We ran r2SCAN on As2CsCuPt9Si in Amm2, orthorhombic and found that its Drude plasma frequency calculated with r2SCAN is 2.72 eV, its r2SCAN square-wire resistivity ρ (w = 8 nm, T = 300 K) is 57.8 uOhm cm, its phonon-limited resistivity at 77 K from the Ziman formula (r2SCAN) is 12.72 uOhm cm, its Drude relaxation time at 300 K (r2SCAN) is 10.1 fs, its temperature coefficient of resistivity (TCR) due to electron-phonon scattering at 300 K, calculated with r2SCAN is 0.350 % per K and its ρ_max/ρ_min over crystal directions is 11.75.

When Hf4C3 in Cmmm (spin-orbit: if heavy) is calculated with the bands' velocities (r²SCAN, with PBEsol's spin-orbit correction), the Drude plasma frequency calculated with r2SCAN is 3.29 eV.

When KC8 in Fddd is calculated with r2SCAN, the Drude plasma frequency calculated with r2SCAN is 4.18 eV, the r2SCAN square-wire resistivity ρ (w = 8 nm, T = 300 K) is 13.3 uOhm cm, the phonon-limited resistivity at 77 K from the Ziman formula (r2SCAN) is 1.28 uOhm cm, the Drude relaxation time at 300 K (r2SCAN) is 26.7 fs, the temperature coefficient of resistivity (TCR) due to electron-phonon scattering at 300 K, calculated with r2SCAN is 0.575 % per K and the ρ_max/ρ_min over crystal directions is 33.56. In experiments on KC8 (Fddd), the plasma energy is 5.8 eV (unscreened, graphite intercalation compound, EELS).

We ran the bands' velocities (r²SCAN, with PBEsol's spin-orbit correction) on Ge2Lu3Si2 in Immm, orthorhombic (spin-orbit: if heavy) and found that its Drude plasma frequency calculated with r2SCAN is 3.28 eV.

We ran the bands' velocities (r²SCAN, with PBEsol's spin-orbit correction) on alpha-CTa2 (spin-orbit: if heavy) and found that its Drude plasma frequency calculated with r2SCAN is 2.73 eV.

We ran r2SCAN on B5NiV3 in Cmcm, orthorhombic and found that its Drude plasma frequency calculated with r2SCAN is 3.02 eV, its r2SCAN square-wire resistivity ρ (w = 8 nm, T = 300 K) is 32.5 uOhm cm, its phonon-limited resistivity at 77 K from the Ziman formula (r2SCAN) is 1.11 uOhm cm, its Drude relaxation time at 300 K (r2SCAN) is 20.0 fs, its relative temperature coefficient of the electron-phonon resistivity, d(ln ρ)/dT, at 300 K is 0.496 % per K and its resistivity ratio of the least conductive to the most conductive direction at the r2SCAN level is 2.63.

We ran r2SCAN on Ti2NbB6 in P6/mmm and found that its Drude plasma frequency calculated with r2SCAN is 5.92 eV, its r2SCAN square-wire resistivity ρ (w = 8 nm, T = 300 K) is 19.0 uOhm cm, its electron-phonon resistivity at 77 K in the Ziman approximation is 0.29 uOhm cm, its Drude relaxation time at 300 K (r2SCAN) is 20.2 fs, its temperature coefficient of resistivity (TCR) due to electron-phonon scattering at 300 K, calculated with r2SCAN is 0.513 % per K and its resistivity ratio of the least conductive to the most conductive direction at the r2SCAN level is 1.10.

When Zr2NbBeB5 in Amm2 is calculated with r2SCAN, the Drude plasma frequency calculated with r2SCAN is 3.47 eV, the r2SCAN square-wire resistivity ρ (w = 8 nm, T = 300 K) is 38.6 uOhm cm, the phonon-limited resistivity at 77 K from the Ziman formula (r2SCAN) is 0.59 uOhm cm, the Drude relaxation time at 300 K (r2SCAN) is 42.6 fs, the temperature coefficient of resistivity (TCR) due to electron-phonon scattering at 300 K, calculated with r2SCAN is 0.488 % per K and the resistivity ratio of the least conductive to the most conductive direction at the r2SCAN level is 1.43.

When AgAuNa4 in I422, tetragonal (spin-orbit: if heavy) is calculated with the bands' velocities (r²SCAN, with PBEsol's spin-orbit correction), the Drude plasma frequency calculated with r2SCAN is 5.41 eV.

When AlC4Ti6 in Cmcm, orthorhombic is calculated with r2SCAN, the Drude plasma frequency calculated with r2SCAN is 3.16 eV, the r2SCAN square-wire resistivity ρ (w = 8 nm, T = 300 K) is 31.3 uOhm cm, the electron-phonon resistivity at 77 K in the Ziman approximation is 1.88 uOhm cm, the Drude relaxation time at 300 K (r2SCAN) is 16.8 fs, the temperature coefficient of resistivity (TCR) due to electron-phonon scattering at 300 K, calculated with r2SCAN is 0.465 % per K and the resistivity ratio of the least conductive to the most conductive direction at the r2SCAN level is 2.08.

When AlOs4Zr3 in R-3m, rhombohedral (spin-orbit: if heavy) is calculated with the bands' velocities (r²SCAN, with PBEsol's spin-orbit correction), the Drude plasma frequency calculated with r2SCAN is 3.86 eV.

When AgAu2Pd in P4/mmm, tetragonal (spin-orbit: if heavy) is calculated with the bands' velocities (r²SCAN, with PBEsol's spin-orbit correction), the Drude plasma frequency calculated with r2SCAN is 6.81 eV.

When C3TiV2 in C2/m, monoclinic is calculated with r2SCAN, the Drude plasma frequency calculated with r2SCAN is 4.55 eV, the r2SCAN square-wire resistivity ρ (w = 8 nm, T = 300 K) is 45.4 uOhm cm, the phonon-limited resistivity at 77 K from the Ziman formula (r2SCAN) is 3.28 uOhm cm, the Drude relaxation time at 300 K (r2SCAN) is 6.1 fs, the temperature coefficient of resistivity (TCR) due to electron-phonon scattering at 300 K, calculated with r2SCAN is 0.443 % per K and the ρ_max/ρ_min over crystal directions is 1.34.

When Rh2Te in I4/mmm, tetragonal (spin-orbit: if heavy) is calculated with the bands' velocities (r²SCAN, with PBEsol's spin-orbit correction), the Drude plasma frequency calculated with r2SCAN is 4.69 eV.

When C7Nb10 in C2/m, monoclinic is calculated with r2SCAN, the Drude plasma frequency calculated with r2SCAN is 2.33 eV, the r2SCAN square-wire resistivity ρ (w = 8 nm, T = 300 K) is 86.6 uOhm cm, the phonon-limited resistivity at 77 K from the Ziman formula (r2SCAN) is 8.65 uOhm cm, the Drude relaxation time at 300 K (r2SCAN) is 12.6 fs, the temperature coefficient of resistivity (TCR) due to electron-phonon scattering at 300 K, calculated with r2SCAN is 0.409 % per K and the resistivity ratio of the least conductive to the most conductive direction at the r2SCAN level is 1.38.

When O12PbW4 in Im-3m, cubic is calculated with r2SCAN, the Drude plasma frequency calculated with r2SCAN is 4.39 eV, the r2SCAN square-wire resistivity ρ (w = 8 nm, T = 300 K) is 28.7 uOhm cm, the phonon-limited resistivity at 77 K from the Ziman formula (r2SCAN) is 1.27 uOhm cm, the Drude transport lifetime τ_tr at T = 300 K is 17.3 fs, the temperature coefficient of resistivity (TCR) due to electron-phonon scattering at 300 K, calculated with r2SCAN is 0.482 % per K and the resistivity ratio of the least conductive to the most conductive direction at the r2SCAN level is 1.00.

We ran r2SCAN on AlB4Dy in P6/mmm, hexagonal and found that its Drude plasma frequency calculated with r2SCAN is 5.50 eV, its r2SCAN square-wire resistivity ρ (w = 8 nm, T = 300 K) is 20.9 uOhm cm, its phonon-limited resistivity at 77 K from the Ziman formula (r2SCAN) is 1.58 uOhm cm, its Drude relaxation time at 300 K (r2SCAN) is 11.2 fs, its temperature coefficient of resistivity (TCR) due to electron-phonon scattering at 300 K, calculated with r2SCAN is 0.455 % per K and its ρ_max/ρ_min over crystal directions is 1.69.

We ran r2SCAN on GaLiPd2 in P4/mmm, tetragonal and found that its Drude plasma frequency calculated with r2SCAN is 6.05 eV, its r2SCAN square-wire resistivity ρ (w = 8 nm, T = 300 K) is 15.7 uOhm cm, its phonon-limited resistivity at 77 K from the Ziman formula (r2SCAN) is 1.34 uOhm cm, its Drude relaxation time at 300 K (r2SCAN) is 18.3 fs, its temperature coefficient of resistivity (TCR) due to electron-phonon scattering at 300 K, calculated with r2SCAN is 0.356 % per K and its resistivity ratio of the least conductive to the most conductive direction at the r2SCAN level is 1.65.

We ran the bands' velocities (r²SCAN, with PBEsol's spin-orbit correction) on Pt3Te4 in P-3m1, trigonal (spin-orbit: if heavy) and found that its Drude plasma frequency calculated with r2SCAN is 3.21 eV.

When Ti7Cd3C4 in R-3m is calculated with r2SCAN, the Drude plasma frequency calculated with r2SCAN is 3.06 eV, the r2SCAN square-wire resistivity ρ (w = 8 nm, T = 300 K) is 34.6 uOhm cm, the phonon-limited resistivity at 77 K from the Ziman formula (r2SCAN) is 3.84 uOhm cm, the Drude relaxation time at 300 K (r2SCAN) is 17.1 fs, the temperature coefficient of resistivity (TCR) due to electron-phonon scattering at 300 K, calculated with r2SCAN is 0.410 % per K and the ρ_max/ρ_min over crystal directions is 3.06.

We ran the bands' velocities (r²SCAN, with PBEsol's spin-orbit correction) on ScTe in P63/mmc, hexagonal and found that its Drude plasma frequency calculated with r2SCAN is 2.22 eV.

We ran the bands' velocities (r²SCAN, with PBEsol's spin-orbit correction) on PtCuBe2 in Fm-3m (spin-orbit: if heavy) and found that its Drude plasma frequency calculated with r2SCAN is 8.55 eV.

We ran the bands' velocities (r²SCAN, with PBEsol's spin-orbit correction) on B2CTh in Cmmm, orthorhombic (spin-orbit: if heavy) and found that its Drude plasma frequency calculated with r2SCAN is 5.49 eV.

We ran the bands' velocities (r²SCAN, with PBEsol's spin-orbit correction) on Lu3Se2Si in P-3m1, trigonal (spin-orbit: if heavy) and found that its Drude plasma frequency calculated with r2SCAN is 4.38 eV.